Relaxed structures from a DFT study of Zr on Y's site next to Zr on Y's site in Y2O3 (Ia-3)

They can include metastable forms and reference structures, such as a clean host or a free molecule. Learned potentials proposed many of the starting structures, and made any amorphous part.

A periodic cell (O96Y62Zr2, charge -1, net moment 1 μB), relaxed in DD-r2SCAN (26.7% exact exchange):
160
Lattice="0 -10.5661 -10.5661 10.5661 0 10.5661 -10.5661 -10.5661 0" pbc="T T T"
O -1.591 -11.846 -9.412
O -4.135 -14.261 -9.305
O -6.547 -17.03 -8.971
Y -7.889 -18.517 -7.896
Y -4.942 -15.856 -7.917
Y -2.655 -13.216 -7.932
Y -0.32 -10.605 -7.884
O -6.557 -14.701 -6.889
O -4.029 -11.727 -6.905
O 1.254 -9.364 -6.915
O -1.209 -12.196 -6.559
O -6.473 -19.47 -6.509
O -4.122 -17.419 -6.527
O -8.966 -17.103 -6.447
O -3.689 -14.58 -6.444
O -1.599 -9.308 -6.436
Y -5.288 -13.209 -5.636
Y 0.001 -7.917 -5.632
Y 2.647 -10.244 -5.37
Y -2.64 -16.18 -5.268
Y -7.93 -15.505 -5.278
Y -2.646 -10.92 -5.292
Y 0.061 -13.153 -4.985
Y -5.302 -18.493 -4.94
O -1.549 -14.578 -4.169
O -3.678 -19.854 -4.108
O -6.89 -17.1 -4.104
O -4.123 -12.174 -4.055
O 1.666 -11.83 -4.094
O -3.682 -9.302 -4.124
O -1.154 -17.454 -4.007
O -6.442 -14.237 -4.017
O 1.163 -8.967 -4.037
O -1.168 -6.878 -4.021
O -4.01 -16.983 -3.655
O -9.308 -14.684 -3.686
O 1.291 -14.69 -3.705
O -1.232 -11.717 -3.725
O 4.011 -9.421 -3.675
Y -0.326 -15.841 -2.658
Y -2.619 -13.221 -2.682
Y -2.646 -18.48 -2.634
Y -5.626 -15.816 -2.607
Y -7.908 -13.214 -2.63
Y 2.651 -13.207 -2.635
Y -4.92 -10.576 -2.644
Y 0.347 -10.559 -2.64
Y 5.623 -10.555 -2.638
Y -2.632 -7.953 -2.621
Y 2.639 -7.924 -2.644
Y -0.346 -5.29 -2.648
O -1.263 -19.978 -1.596
O 1.277 -17.008 -1.608
O -4.002 -14.663 -1.596
O -6.539 -11.71 -1.58
O 4.028 -11.729 -1.592
O -1.268 -9.417 -1.604
O 1.26 -6.431 -1.587
O -1.137 -14.258 -1.286
O -9.419 -12.174 -1.272
O 1.172 -12.172 -1.266
O -3.598 -11.827 -1.3
O 6.44 -8.963 -1.255
O -1.16 -3.687 -1.273
O -1.588 -17.12 -1.154
O 3.69 -14.593 -1.153
O 6.893 -11.835 -1.152
O -4.137 -8.97 -1.233
O 4.119 -6.871 -1.246
O -1.607 -6.553 -1.158
O -6.903 -14.563 -1.144
O 1.601 -9.298 -1.15
Y 0 -18.491 -0.333
Y 5.286 -13.21 -0.345
Y -5.192 -13.081 -0.25
Y -0.031 -7.95 -0.336
Y 2.641 -16.203 0.006
Y -2.643 -15.514 -0.007
Y -7.942 -10.944 -0.008
Y 2.643 -10.913 -0.002
Y 7.934 -10.223 0.011
Y 2.647 -5.589 0.017
Y -2.646 -4.948 -0.006
Y -2.783 -10.311 0.106
Y 0.006 -13.212 0.336
Y 5.279 -7.922 0.35
Y -0.006 -2.66 0.343
Y -5.281 -7.935 0.373
O -1.52 -11.825 1.138
O 1.609 -14.587 1.158
O -6.792 -9.441 1.219
O 3.678 -9.302 1.157
O 6.879 -6.569 1.161
O -3.68 -6.549 1.159
O 1.163 -17.451 1.264
O -4.144 -14.343 1.254
O -6.635 -12.27 1.342
O 4.132 -12.174 1.267
O -1.199 -8.967 1.289
O 9.418 -8.977 1.278
O 1.145 -6.876 1.271
O 1.624 -3.954 1.251
O -1.284 -14.672 1.586
O 1.288 -11.717 1.611
O 6.549 -9.416 1.608
O 4 -6.445 1.617
O -1.268 -4.142 1.593
O 1.259 -1.204 1.586
O -4.09 -9.326 1.762
Zr -5.477 -10.785 2.367
Y -2.744 -13.111 2.53
Y 0.33 -15.842 2.634
Y 2.639 -13.209 2.639
Y -0.345 -10.566 2.641
Y 4.933 -10.567 2.639
Y 2.633 -7.932 2.637
Y 7.924 -7.929 2.643
Y 0.349 -5.292 2.644
Y 5.591 -5.266 2.636
Y -2.641 -7.904 2.674
Zr 2.512 -2.533 2.75
O 3.93 -4.02 3.642
O -4.093 -11.625 3.7
O 1.268 -9.411 3.689
O -1.257 -6.425 3.706
O 9.287 -6.433 3.679
O 1.148 -14.238 4.01
O -1.211 -12.15 4.003
O 4.126 -8.963 4.015
O 6.427 -6.869 4.016
O 1.188 -3.71 3.99
O 3.753 -1.247 3.955
O 3.674 -11.833 4.126
O -1.592 -9.286 4.148
O 1.612 -6.558 4.132
O 6.833 -3.974 4.114
Y 5.266 -2.617 4.927
Y 0.003 -7.922 4.951
Y -2.655 -10.888 5.285
Y 2.642 -10.223 5.286
Y 7.909 -5.607 5.272
Y 2.653 -4.943 5.278
Y -0.019 -13.198 5.607
Y 5.291 -7.928 5.63
O 1.593 -11.83 6.436
O 3.686 -6.553 6.441
O 8.955 -4.007 6.432
O 4.141 -3.686 6.538
O 6.431 -1.595 6.549
O 1.16 -8.964 6.563
O -1.274 -11.713 6.883
O 4.017 -9.412 6.882
O 6.551 -6.441 6.885
Y 0.34 -10.569 7.923
Y 2.651 -7.933 7.932
Y 4.943 -5.291 7.927
Y 7.92 -2.637 7.919
O 6.551 -4.126 8.957
O 4.129 -6.898 9.309
O 1.615 -9.302 9.432

A periodic cell (O96Y62Zr2, charge +2), relaxed in r2SCAN:
160
Lattice="0 -10.6089 -10.6089 10.6089 0 10.6089 -10.6089 -10.6089 0" pbc="T T T"
O -1.601 -11.882 -9.447
O -4.145 -14.321 -9.339
O -6.576 -17.101 -9
Y -7.962 -18.558 -7.952
Y -4.968 -15.905 -7.954
Y -2.655 -13.261 -7.957
Y -0.341 -10.61 -7.957
O -6.584 -14.751 -6.916
O -4.034 -11.769 -6.899
O 1.3 -9.449 -6.908
O -6.343 -19.728 -6.662
O -4.161 -17.529 -6.58
O -1.16 -12.217 -6.579
O -8.986 -17.194 -6.468
O -3.702 -14.642 -6.463
O -1.603 -9.334 -6.46
Y -5.307 -13.259 -5.641
Y 0 -7.957 -5.649
Y -2.656 -16.251 -5.297
Y -7.957 -15.564 -5.301
Y -2.651 -10.951 -5.307
Y 2.65 -10.271 -5.299
Y -5.288 -18.567 -4.951
Y 0.002 -13.263 -4.967
O -6.911 -17.195 -4.152
O 1.63 -11.885 -4.162
O -3.687 -19.936 -4.144
O -1.612 -14.629 -4.139
O -3.691 -9.335 -4.112
O -1.16 -17.514 -4.032
O -6.465 -14.307 -4.021
O -4.149 -12.211 -3.992
O 1.152 -9.016 -4.027
O -1.163 -6.928 -4.021
O -4.034 -17.073 -3.695
O 1.278 -14.756 -3.705
O -9.336 -14.746 -3.692
O -1.264 -11.761 -3.701
O 4.03 -9.448 -3.725
Y -0.336 -15.916 -2.651
Y -2.623 -13.253 -2.652
Y 2.661 -13.272 -2.65
Y 5.65 -10.608 -2.651
Y 2.649 -7.957 -2.653
Y -2.65 -7.949 -2.654
Y -0.341 -5.302 -2.652
Y -2.645 -18.564 -2.642
Y -5.647 -15.908 -2.648
Y -7.954 -13.261 -2.65
Y -4.95 -10.603 -2.645
Y 0.348 -10.631 -2.65
O -1.264 -20.055 -1.603
O 1.286 -17.072 -1.603
O -4.03 -14.707 -1.602
O -6.547 -11.768 -1.57
O 4.029 -11.766 -1.613
O 1.265 -6.478 -1.601
O -1.356 -9.571 -1.488
O -1.157 -14.305 -1.273
O -9.435 -12.21 -1.267
O 1.163 -12.227 -1.287
O 6.463 -9 -1.275
O 4.139 -6.91 -1.276
O -1.163 -3.703 -1.274
O -1.604 -17.181 -1.152
O 3.705 -14.651 -1.165
O 6.914 -11.883 -1.17
O 1.574 -9.34 -1.162
O -4.058 -9.055 -1.177
O -1.605 -6.604 -1.157
O -6.9 -14.625 -1.129
O -3.611 -11.8 -1.074
Y 0.001 -18.566 -0.338
Y -5.285 -13.255 -0.337
Y 5.308 -13.261 -0.346
Y -0.004 -7.959 -0.332
Y 2.654 -16.258 0
Y -2.653 -15.567 -0.002
Y 2.652 -10.954 -0.001
Y -7.96 -10.949 -0.003
Zr -2.663 -10.255 0.002
Y 7.957 -10.264 0.002
Y 2.651 -5.655 0
Y -2.654 -4.97 -0.001
Y -0.001 -13.255 0.329
Y 5.303 -7.959 0.346
Y -0.006 -2.654 0.341
Y -5.312 -7.963 0.358
O 1.593 -14.639 1.144
O -1.698 -11.796 1.071
O -6.84 -9.405 1.248
O 3.688 -9.335 1.158
O -1.296 -9.049 1.215
O -3.705 -6.623 1.161
O 6.909 -6.571 1.163
O 1.612 -4.034 1.163
O 1.178 -17.535 1.286
O -4.163 -14.303 1.274
O 4.133 -12.219 1.271
O 9.453 -8.998 1.281
O 1.127 -6.938 1.28
O -6.373 -12.122 1.351
O -1.29 -14.706 1.612
O 1.236 -11.766 1.597
O -4.051 -9.627 1.573
O 6.577 -9.448 1.611
O 4.018 -6.462 1.615
O -1.277 -4.15 1.606
O 1.295 -1.161 1.606
Y -2.686 -13.246 2.623
Y -0.365 -10.6 2.647
Y 2.636 -2.67 2.646
Y 0.338 -15.905 2.652
Y 2.645 -13.257 2.651
Zr -5.676 -10.636 2.652
Y 4.957 -10.612 2.652
Y -2.675 -7.955 2.684
Y 2.652 -7.963 2.658
Y 7.955 -7.956 2.652
Y 0.334 -5.309 2.652
Y 5.64 -5.31 2.652
O -4.121 -11.67 3.612
O 1.255 -9.458 3.689
O -1.297 -6.485 3.679
O 9.336 -6.455 3.701
O 4.027 -4.124 3.695
O 1.15 -14.307 4.026
O -1.198 -12.207 3.992
O 4.14 -9.002 4.036
O 6.463 -6.896 4.04
O 1.169 -3.685 4.021
O 3.744 -1.208 4.047
O 3.69 -11.886 4.145
O -1.617 -9.333 4.13
O 1.596 -6.578 4.148
O 6.913 -3.985 4.14
Y -0.001 -7.958 4.967
Y 5.294 -2.649 4.953
Y -2.661 -10.939 5.306
Y 2.651 -10.268 5.306
Y 7.959 -5.64 5.303
Y 2.652 -4.967 5.305
Y -0.005 -13.257 5.639
Y 5.306 -7.959 5.65
O 1.608 -11.886 6.468
O 3.705 -6.58 6.466
O 9.006 -4.029 6.46
O 6.466 -1.597 6.545
O 1.162 -9.001 6.585
O 4.155 -3.69 6.566
O -1.277 -11.754 6.892
O 4.043 -9.459 6.928
O 6.592 -6.48 6.933
Y 0.345 -10.61 7.957
Y 2.653 -7.956 7.953
Y 4.967 -5.306 7.958
Y 7.957 -2.652 7.952
O 6.584 -4.147 8.996
O 4.174 -6.946 9.343
O 1.636 -9.332 9.475

A periodic cell (O96Y62Zr2), relaxed in r2SCAN:
160
Lattice="0 -10.6089 -10.6089 10.6089 0 10.6089 -10.6089 -10.6089 0" pbc="T T T"
O -1.619 -11.883 -9.452
O -4.151 -14.297 -9.335
O -6.579 -17.089 -8.996
Y -2.656 -13.256 -7.955
Y -0.349 -10.608 -7.959
Y -7.922 -18.597 -7.934
Y -4.964 -15.893 -7.948
O -6.587 -14.745 -6.915
O -4.032 -11.761 -6.906
O 1.289 -9.455 -6.925
O -6.377 -19.653 -6.638
O -4.142 -17.484 -6.568
O -1.158 -12.218 -6.588
O -8.987 -17.196 -6.475
O -3.7 -14.626 -6.457
O -1.605 -9.333 -6.458
Y -5.31 -13.253 -5.644
Y 0.009 -7.958 -5.648
Y 2.705 -10.272 -5.354
Y -2.655 -16.244 -5.285
Y -7.958 -15.569 -5.301
Y -2.644 -10.952 -5.303
Y -5.299 -18.57 -4.978
Y 0.014 -13.261 -4.969
O -1.585 -14.642 -4.151
O 1.66 -11.898 -4.194
O -3.684 -19.931 -4.139
O -6.906 -17.184 -4.148
O -3.695 -9.337 -4.11
O 1.185 -9.008 -4.055
O -1.156 -17.523 -4.022
O -6.463 -14.302 -4.027
O -4.143 -12.215 -4.025
O -1.166 -6.92 -4.027
O -4.025 -17.06 -3.679
O 1.285 -14.76 -3.694
O -9.339 -14.748 -3.7
O -1.247 -11.777 -3.734
O 4.043 -9.452 -3.719
Y -2.617 -13.26 -2.669
Y 2.659 -13.261 -2.661
Y 0.345 -10.604 -2.665
Y 5.652 -10.602 -2.656
Y 2.652 -7.959 -2.661
Y -0.345 -5.311 -2.653
Y -2.653 -18.558 -2.645
Y -5.643 -15.886 -2.623
Y -0.331 -15.918 -2.65
Y -7.938 -13.273 -2.634
Y -4.931 -10.61 -2.644
Y -2.62 -7.993 -2.614
O -1.268 -20.062 -1.606
O 1.289 -17.079 -1.604
O -4.016 -14.704 -1.6
O -6.545 -11.76 -1.587
O 4.037 -11.766 -1.613
O -1.26 -9.467 -1.649
O 1.257 -6.487 -1.61
O -1.146 -14.316 -1.282
O -9.447 -12.219 -1.276
O 1.17 -12.227 -1.293
O 6.462 -9 -1.271
O 4.143 -6.911 -1.273
O -1.165 -3.695 -1.281
O -1.598 -17.19 -1.15
O 3.701 -14.648 -1.16
O 6.917 -11.881 -1.167
O -3.55 -11.816 -1.217
O 1.611 -9.343 -1.163
O -1.617 -6.581 -1.151
O -6.917 -14.628 -1.134
O -4.079 -9.097 -1.117
Y -0.054 -8.015 -0.352
Y 0.003 -18.569 -0.338
Y 5.305 -13.257 -0.35
Y -5.198 -13.136 -0.274
Y 2.65 -16.259 0.006
Y -2.656 -15.575 0
Y -7.973 -10.973 -0.007
Y 2.651 -10.957 -0.01
Y 7.954 -10.262 0
Y 2.642 -5.653 -0.012
Y -2.656 -4.952 -0.005
Zr -2.925 -10.398 0.22
Y -0.004 -13.252 0.325
Y 5.297 -7.959 0.346
Y -0.014 -2.658 0.342
Y -5.308 -7.934 0.381
O 1.6 -14.638 1.148
O -1.619 -11.812 1.071
O -6.821 -9.443 1.209
O 3.693 -9.343 1.16
O -1.338 -9.073 1.223
O -3.703 -6.561 1.164
O 6.911 -6.597 1.159
O 1.584 -4.047 1.158
O 1.175 -17.535 1.279
O -4.174 -14.383 1.267
O -6.545 -12.237 1.311
O 4.138 -12.222 1.272
O 9.447 -8.998 1.277
O 1.115 -6.96 1.282
O -1.295 -14.704 1.596
O 1.256 -11.761 1.601
O 6.576 -9.455 1.612
O 4.011 -6.473 1.611
O -1.285 -4.148 1.609
O 1.248 -1.169 1.601
O -4.075 -9.381 1.73
Zr -5.557 -10.768 2.452
Y 0.33 -15.906 2.643
Y 2.641 -13.256 2.649
Y -2.765 -13.172 2.551
Y -0.364 -10.593 2.638
Y 2.644 -7.966 2.648
Y 0.336 -5.32 2.646
Y 4.955 -10.61 2.652
Y 7.953 -7.957 2.655
Y -2.65 -7.909 2.678
Y 5.633 -5.315 2.656
Y 2.61 -2.672 2.659
O -4.115 -11.673 3.705
O 1.261 -9.46 3.695
O -1.272 -6.451 3.716
O 9.333 -6.458 3.695
O 4.011 -4.144 3.702
O 1.149 -14.307 4.021
O -1.206 -12.193 3.983
O 4.144 -9.001 4.036
O 6.465 -6.909 4.04
O 1.147 -3.718 4.032
O 3.76 -1.235 4.011
O 3.688 -11.882 4.143
O -1.605 -9.314 4.14
O 1.609 -6.589 4.147
O 6.892 -3.987 4.13
Y 0.004 -7.955 4.973
Y 5.289 -2.644 4.954
Y -2.664 -10.931 5.299
Y 2.654 -10.266 5.309
Y 7.951 -5.636 5.302
Y 2.651 -4.974 5.308
Y -0.014 -13.254 5.624
Y 5.314 -7.958 5.66
O 1.605 -11.885 6.461
O 3.699 -6.586 6.472
O 9.001 -4.025 6.457
O 1.167 -9.001 6.588
O 4.155 -3.699 6.571
O 6.461 -1.601 6.567
O -1.277 -11.757 6.893
O 4.044 -9.456 6.926
O 6.583 -6.473 6.926
Y 7.955 -2.648 7.945
Y 0.344 -10.616 7.952
Y 2.662 -7.966 7.963
Y 4.968 -5.307 7.956
O 6.578 -4.137 8.994
O 4.171 -6.936 9.345
O 1.624 -9.337 9.469

A periodic cell (O96Y62Zr2, charge -1, net moment 1 μB), relaxed in r2SCAN:
160
Lattice="0 -10.6089 -10.6089 10.6089 0 10.6089 -10.6089 -10.6089 0" pbc="T T T"
O -1.594 -11.896 -9.451
O -4.154 -14.32 -9.341
O -6.575 -17.097 -9.008
Y -2.667 -13.269 -7.964
Y -7.921 -18.59 -7.926
Y -4.964 -15.921 -7.95
Y -0.318 -10.652 -7.908
O -6.586 -14.762 -6.917
O -4.045 -11.773 -6.934
O 1.26 -9.396 -6.945
O -4.142 -17.491 -6.556
O -1.219 -12.248 -6.586
O -6.49 -19.561 -6.545
O -9.002 -17.173 -6.471
O -3.705 -14.637 -6.469
O -1.605 -9.344 -6.459
Y -5.31 -13.263 -5.659
Y 0 -7.947 -5.654
Y 2.649 -10.286 -5.393
Y -2.651 -16.244 -5.289
Y -7.963 -15.568 -5.3
Y -2.658 -10.964 -5.313
Y -5.324 -18.57 -4.963
Y 0.065 -13.199 -5.007
O -1.556 -14.634 -4.19
O -3.694 -19.933 -4.127
O -6.918 -17.172 -4.125
O -4.142 -12.223 -4.069
O 1.675 -11.878 -4.104
O -3.697 -9.337 -4.142
O 1.165 -9.003 -4.052
O -1.157 -17.525 -4.022
O -6.466 -14.296 -4.031
O -1.171 -6.904 -4.036
O -4.025 -17.051 -3.67
O 1.298 -14.75 -3.722
O -9.344 -14.745 -3.702
O -1.239 -11.761 -3.74
O 4.025 -9.462 -3.691
Y -0.327 -15.904 -2.67
Y -2.628 -13.275 -2.694
Y -4.941 -10.617 -2.655
Y 2.651 -7.957 -2.656
Y -0.346 -5.311 -2.659
Y -2.657 -18.555 -2.645
Y -5.648 -15.881 -2.619
Y -7.94 -13.269 -2.64
Y 2.661 -13.26 -2.644
Y 0.347 -10.6 -2.649
Y 5.645 -10.598 -2.649
Y -2.641 -7.985 -2.631
O -1.269 -20.061 -1.602
O 1.285 -17.074 -1.615
O -4.016 -14.725 -1.603
O -6.566 -11.757 -1.587
O 4.042 -11.775 -1.598
O -1.275 -9.457 -1.61
O 1.267 -6.455 -1.595
O -1.14 -14.315 -1.295
O -9.458 -12.223 -1.277
O 1.175 -12.222 -1.271
O -3.612 -11.875 -1.301
O 6.465 -9 -1.261
O 4.139 -6.899 -1.255
O -1.161 -3.701 -1.28
O -1.594 -17.191 -1.157
O 3.707 -14.65 -1.154
O 6.922 -11.885 -1.154
O 1.608 -9.333 -1.152
O -4.154 -9.006 -1.239
O -1.613 -6.581 -1.161
O -6.932 -14.621 -1.148
Y 0.001 -18.566 -0.332
Y 5.308 -13.263 -0.346
Y -5.209 -13.136 -0.256
Y -0.031 -7.982 -0.337
Y 2.652 -16.267 0.006
Y -2.653 -15.579 -0.007
Y -7.973 -10.988 -0.01
Y 2.654 -10.957 -0.001
Y 7.968 -10.266 0.012
Y 2.659 -5.612 0.015
Y -2.657 -4.969 -0.007
Y -2.794 -10.351 0.108
Y 0.006 -13.266 0.337
Y 5.301 -7.955 0.35
Y -0.006 -2.672 0.344
Y -5.304 -7.968 0.374
O -1.527 -11.874 1.141
O 1.616 -14.643 1.161
O -6.824 -9.476 1.223
O 3.693 -9.337 1.16
O -3.694 -6.58 1.16
O 6.908 -6.598 1.163
O 1.165 -17.52 1.272
O -4.163 -14.401 1.26
O -6.652 -12.324 1.347
O 4.151 -12.223 1.275
O -1.201 -9.003 1.296
O 9.459 -9.013 1.286
O 1.148 -6.903 1.278
O 1.638 -3.968 1.254
O -1.292 -14.734 1.59
O 1.295 -11.761 1.618
O 6.578 -9.457 1.615
O 4.015 -6.469 1.623
O -1.273 -4.161 1.598
O 1.271 -1.209 1.598
O -4.107 -9.37 1.769
Zr -5.511 -10.825 2.386
Y -2.757 -13.164 2.539
Y 0.33 -15.905 2.643
Y 2.65 -13.262 2.65
Y 2.644 -7.964 2.648
Y 5.614 -5.289 2.646
Y -0.345 -10.609 2.652
Y 4.953 -10.61 2.65
Y 7.958 -7.962 2.653
Y -2.652 -7.935 2.684
Y 0.35 -5.315 2.655
Zr 2.523 -2.546 2.76
O -4.112 -11.671 3.715
O 1.274 -9.45 3.704
O 9.322 -6.457 3.694
O -1.264 -6.449 3.72
O 3.944 -4.038 3.652
O 1.15 -14.294 4.024
O -1.214 -12.198 4.018
O 4.145 -8.998 4.03
O 6.451 -6.898 4.03
O 1.193 -3.72 4.001
O 3.758 -1.256 3.972
O 3.688 -11.882 4.145
O 6.857 -3.988 4.135
O -1.6 -9.321 4.166
O 1.618 -6.585 4.151
Y 5.287 -2.629 4.949
Y 0.002 -7.954 4.972
Y -2.666 -10.932 5.307
Y 2.653 -10.265 5.308
Y 7.94 -5.628 5.293
Y 2.665 -4.964 5.299
Y -0.02 -13.251 5.628
Y 5.312 -7.96 5.652
O 1.599 -11.88 6.46
O 3.7 -6.581 6.465
O 8.991 -4.02 6.456
O 1.161 -8.999 6.592
O 4.16 -3.702 6.566
O 6.455 -1.602 6.577
O -1.282 -11.758 6.912
O 4.031 -9.452 6.91
O 6.579 -6.466 6.913
Y 0.341 -10.612 7.956
Y 2.662 -7.965 7.964
Y 4.964 -5.313 7.959
Y 7.952 -2.648 7.951
O 6.581 -4.145 8.993
O 4.149 -6.926 9.345
O 1.623 -9.338 9.473
